Calculated properties

Compound & Symmetry & Functional & Result \\
\hline
Na$_{2}$MnGeS$_{4}$ & I$\bar{4}$, tetragonal & r²SCAN & m$_{n}$* parallel to the (001) plane 2.1 m0; effective electron mass in the c direction 5.3 m0 \\
Pr$_{4}$O$_{3}$I$_{4}$ & Pmm2, orthorhombic & r²SCAN+rVV10 & conduction-band effective mass along b 0.79 m0; m$_{e}$* along a 0.89 m0; effective electron mass in the c direction 1.2 m0 \\
lithium protactinium neptunium oxide Li$_{2}$PaNpO$_{6}$ & R$\bar{3}$, rhombohedral & r²SCAN & m$_{n}$* parallel to the (001) plane 13 m0; effective electron mass in the c direction 15 m0 \\
manganese(III) oxychloride & P2$_{1}$/m, monoclinic & r²SCAN+U+rVV10 & conduction-band effective mass along b 0.32 m0; electron m* at 3° relative to the a axis 4.9 m0; electron effective mass at 3° from the normal to the ab plane 17 m0 \\
(HBr)$_{2}$(Se$_{2}$Br$_{2}$) & P1, triclinic & r²SCAN+rVV10 & electron effective mass at 14° from [1$\bar{1}$0] 0.31 m0; electron effective mass at 17° from [110] 1.3 m0 \\
NbHTeSe & R3m & r²SCAN+rVV10 & m$_{n}$* parallel to the (001) plane 0.57 m0; effective electron mass in the c direction 0.51 m0 \\
Li$_{2}$MnV(PO$_{4}$)$_{2}$F$_{2}$ & P$\bar{1}$, triclinic & r²SCAN+U & electron effective mass at 7° from [11$\bar{1}$] 18 m0; electron effective mass at 29° from [1$\bar{1}$0] 28 m0 \\
K2NpPuTe4 & P2/m & r²SCAN+rVV10 & m$_{e}$* along a 4.3 m0; conduction-band effective mass along b 4.5 m0 \\
lithium osmium nitride Li$_{6}$OsN$_{4}$ & P4$_{2}$/nmc, tetragonal & r²SCAN & m$_{n}$* parallel to the (001) plane 2.7 m0; effective electron mass in the c direction 27 m0 \\
cesium potassium zirconium chloride CsK$_{2}$ZrCl$_{8}$ & P2/m, monoclinic & r²SCAN+rVV10 & m$_{e}$* along a 0.070 m0 \\
niobium sulfide Nb$_{2}$S$_{9}$ & P$\bar{1}$, triclinic & r²SCAN+rVV10 & electron m* at 10° relative to the a axis 1.1 m0; conduction-band effective mass at 11° from the c axis 2.6 m0; electron effective mass at 8° from the normal to the ac plane 5.3 m0 \\
C14H12ClN5 & P-1 & r²SCAN+rVV10 & electron effective mass at 20° from the normal to the ac plane 9.3 m0; electron m* at 20° relative to the a axis 12 m0; electron effective mass at 10° from the normal to the ab plane 35 m0 \\
C13H16Ru & P-1 & r²SCAN+rVV10 & electron effective mass at 15° from [11$\bar{1}$] 5.3 m0; m$_{e}$* at 21° from b 10 m0; electron effective mass at 18° from [101] 15 m0 \\
potassium tetrachlorozincate & Pnma, orthorhombic & r²SCAN+rVV10 & m$_{e}$* along a 0.44 m0; conduction-band effective mass along b 0.45 m0; effective electron mass in the c direction 0.49 m0 \\
Y$_{2}$InSbO$_{7}$ & Imma, orthorhombic & r²SCAN & conduction-band effective mass along b 0.39 m0; effective electron mass in the c direction 0.39 m0; m$_{e}$* along a 0.40 m0 \\
Cd$_{3}$(SeO$_{3}$)$_{2}$Cl$_{2}$ & C2/m, monoclinic & r²SCAN & electron effective mass at 8° from [101] 0.40 m0; conduction-band effective mass along b 0.80 m0; electron effective mass at 9° from [10$\bar{1}$] 2.0 m0 \\
Cs3KNa2Bi2 & P3m1 & r²SCAN+rVV10 & m$_{n}$* parallel to the (001) plane 0.13 m0; effective electron mass in the c direction 0.20 m0 \\
strontium bismuth vanadium oxide Sr$_{2}$Bi$_{3}$V$_{3}$O$_{14}$ & P$\bar{1}$, triclinic & r²SCAN & electron m* at 10° relative to the a axis 2.0 m0; electron effective mass at 15° from [111] 7.1 m0; electron effective mass at 26° from [01$\bar{1}$] 12 m0 \\
cesium bismuth fluoride Cs$_{3}$BiF$_{6}$ & P2$_{1}$/c, monoclinic & r²SCAN & conduction-band effective mass along b 1.4 m0; electron m* at 15° relative to the a axis 3.0 m0; electron effective mass at 15° from the normal to the ab plane 3.4 m0 \\
ZnIn$_{3}$AsTe$_{4}$ & P1, triclinic & r²SCAN+rVV10 & electron effective mass at 8° from the normal to the ab plane 0.12 m0; effective mass of electrons in the plane perpendicular to that direction 0.11 m0 \\
C$_{20}$H$_{12}$MnN$_{2}$O$_{4}$ & C2/c, monoclinic & r²SCAN+rVV10 & electron effective mass at 21° from the normal to the ab plane 4.2 m0; electron effective mass at 5° from [10$\bar{1}$] 6.6 m0; conduction-band effective mass along b 18 m0 \\
Na3Ca2AmO6 & C2/m & r²SCAN & electron effective mass at 3° from [101] 4.2 m0; conduction-band effective mass along b 6.0 m0; electron effective mass at 3° from [10$\bar{1}$] 8.0 m0 \\
calcium nickel rhodium oxide Ca$_{2}$NiRhO$_{6}$ & P2$_{1}$/c, monoclinic & r²SCAN+U & conduction-band effective mass along b 2.1 m0; m$_{e}$* (23° from a*) 5.0 m0; electron effective mass at 4° from [10$\bar{1}$] 28 m0 \\
silver copper vanadium telluride Ag$_{2}$CuVTe$_{4}$ & P$\bar{4}$2m, tetragonal & r²SCAN+rVV10 & m$_{n}$* parallel to the (001) plane 3.8 m0; effective electron mass in the c direction 2.0 m0 \\
holmium yttrium silver sulfide HoY$_{2}$Ag$_{3}$S$_{6}$ & C2/m, monoclinic & r²SCAN+rVV10 & conduction-band effective mass along b 0.88 m0; electron effective mass at 22° from [101] 0.92 m0; electron effective mass at 20° from [10$\bar{1}$] 3.0 m0 \\
cesium zinc vanadium sulfide Cs$_{2}$ZnVS$_{4}$ & Fddd, orthorhombic & r²SCAN+rVV10 & conduction-band effective mass along b 11 m0; m$_{e}$* along a 11 m0 \\
C$_{23}$H$_{15}$NO & P$\bar{1}$, triclinic & r²SCAN+rVV10 & electron effective mass at 14° from [110] 1.4 m0; electron effective mass at 24° from [1$\bar{1}$$\bar{1}$] 4.7 m0; conduction-band effective mass at 21° from the c axis 16 m0 \\
Rb2SrSnO4 & I-4 & r²SCAN & m$_{n}$* parallel to the (001) plane 0.45 m0; effective electron mass in the c direction 0.43 m0 \\
KPb$_{2}$SbCl$_{8}$ & P2/m, monoclinic & r²SCAN+rVV10 & conduction-band effective mass along the [101] axis 0.25 m0; conduction-band effective mass along the [10$\bar{1}$] axis 5.6 m0; conduction-band effective mass along b 5.7 m0 \\
titanium iridium bismuth antimonide Ti$_{2}$Ir$_{2}$BiSb & Pm, monoclinic & r²SCAN & conduction-band effective mass along the [101] axis 0.77 m0; conduction-band effective mass along the [10$\bar{1}$] axis 0.83 m0; conduction-band effective mass along b 0.85 m0 \\
C$_{28}$H$_{32}$NiP$_{2}$S$_{2}$ & P$\bar{1}$, triclinic & r²SCAN+rVV10 & electron effective mass at 10° from [01$\bar{1}$] 8.4 m0; electron effective mass at 8° from [011] 12 m0; m$_{e}$* (10° from a*) 27 m0 \\
Na$_{3}$SrB$_{5}$O$_{10}$ & P$\bar{1}$, triclinic & r²SCAN & electron effective mass at 12° from [1$\bar{1}$0] 0.50 m0; electron effective mass at 21° from [11$\bar{1}$] 0.54 m0; electron effective mass at 10° from [011] 0.71 m0 \\